Simulation summary

r2SCAN+rVV10 run on bare m-HfO₂(1̄11) surface, O atom (bonded to O and 2 Hf of the surface) of adsorbed atomic O, θ = 0.76 nm⁻² finished: length of the O–O bond to the surface = 1.49 Å, distance from O to the nearest surface Hf atom = 2.18 Å, longest adsorbate–surface O–Hf bond = 2.30 Å, vertical distance above the highest heavy atom of the adsorbate-free surface = 0.3 Å